DFT results

When CsKClI (P4/mmm) is calculated with PBE, the average volume per atom is 49 Å³/atom.

When Sr2HfSnO6 (Pmna) is calculated with PBE, the average volume per atom is 14 Å³/atom.